{"compound": "Mn2Au5", "space_group": "C2/m", "method": "r2SCAN meta-GGA", "magnetic moment per atom [μ_B/atom]": 0.00}